Computed values

PET-OMat-S (machine-learned potential) gives Fe3Sr2O3S2 (Pbam, no. 55) (remark: doubtful: it relaxed to a cell whose proportions differ from the given one's by over 8%; without LO-TO splitting) a highest Γ-point phonon frequency of 530 cm⁻¹. When MgSe (F-43m) is measured, the band gap is 4.05 eV (zinc blende, 300 K). r2SCAN meta-GGA gives zincblende MgSe (F-43m, no. 216) a calculated direct gap Eg,dir of 3.338 eV.